First-principles data

tetragonal LaVO4 (I41/amd), Na substituting for La, 1 in 6 / GGA-PBEsol / M_tot per cell 2 Bohr magnetons / largest on-site spin moment 0.124 Bohr magnetons
SrZn5 (P6/mmm), Ga substituting for Zn (6-fold site), 1 in 30 / GGA-PBEsol / average DOS within approximately ±0.4 eV of the Fermi level 0.364 states/eV per atom
Cd₄SiSe₆ (No. 9), phosphorus substitutional on selenium (site 2 of 6), 1/24 substitution / r²SCAN / a-axis lattice constant 13.02 angstrom / b 7.360 angstrom / lattice parameter c 12.98 angstrom / average distance from the dopant site to its nearest neighbor 2.202 angstrom / ΔV/V (per-atom volumes) -0.486 %
YAuAgIn (No. 44) / GGA-PBEsol / a-axis lattice constant 4.860 angstrom / b 4.868 angstrom / lattice parameter c 6.870 angstrom / ρ 10.39 g/cm3 / average distance from each atom to its closest neighbor 2.974 angstrom / avg. distance from In to its 8 NNs 2.977 angstrom
IrCo₂Al (110) (No. 123), slab thickness = 7.4 Å / HSE / magnetic moment 1.08 μB per atom
BaPdZn2 (Cmcm), (001) surface, 7.6 Å film / r²SCAN / work function φ 3.46 eV
Ba₃ZrTi₂O₉ (No. 164), neutral fluorine interstitial defect, supercell size: 30 atoms / r²SCAN / M_tot per cell 0.994 Bohr magnetons / largest on-site spin moment 0.214 Bohr magnetons
ZrTa₃C₄ (No. 12) / GGA-PBEsol / average DOS within approximately ±0.4 eV of the Fermi level 0.296 states/eV per atom
SrMoF6 (I4/m), (110) surface, 8.7 Å film / r²SCAN / magnetic moment 0.25 μB per atom
Nb₂CrMo₃ (No. 166) / GGA-PBEsol / heat of formation 0.09 eV/atom
CsCl-type LaTl (Pm-3m), neutral La vacancy, 32-atom cell / HSE / average DOS within approximately ±0.4 eV of the Fermi level 0.590 states/eV per atom
Zr₂TiC₂ (010) (No. 12), slab thickness = 7.0 Å / r²SCAN / average distance from each atom to its closest neighbor 2.167 angstrom / film thickness t from the outermost nuclear positions 4.750 angstrom / minimum interatomic distance 2.067 angstrom
La₅Cu₄Zn (101) (No. 123), slab thickness = 7.1 Å / r²SCAN / work function φ 3.21 eV
Y3Sn7 (Cmmm), (100) surface, 6.5 Å film / r2SCAN+rVV10 (remark: doubtful: the cells may differ in a second way, such as a distortion that only some of them made, so their differences needn't come from the stated change) / average DOS within approximately ±0.2 eV of the Fermi level 0.651 states/eV per atom
Rh3Pt7 (C2/m) / HSE (remark: doubtful: it includes the strain energy of another functional's geometry) / heat of formation 0.00 eV/atom
Cd₃HgSe₄ (No. 31), sulfur substitutional on selenium (site 1 of 3), 1/16 substitution / r²SCAN / substitutional energy -0.06 eV